First-principles data

[ωB97M-V/SMD//B3LYP-D4] reaction intermediate for oxidation of the In-Sb bond in InCl2(H2O)-SbH2 (InSb cluster) by aqueous Br2, 3 further explicit waters, etchant at 1 mol/L, multistep oxidation; at this point: with the bond whole and no new group other than water on the metal after the oxidant has split: Wiberg bond index of the In–Sb bond to the leaving group = 0.39, IAO partial charge of the central In = 1.22 e, partial charge on the leaving antimony from intrinsic atomic orbital analysis = 0.75 e